DFT results

Cu₃Ac₄TeO₁₂ [P1̄] by r²SCAN -> formation energy -2.37 eV per atom
Ni₄Li₁₁Te₃O₁₉ [P1] by r²SCAN+U -> calculated least direct gap 1.14 eV
EuYCo2O6 [Pmc21] by r²SCAN -> magnetic moment 0.00 μB per atom
CaGaGe [P63/mmc] by PBEsol -> density 4.70 g/cm³, states at Fermi level 0.23 per eV per atom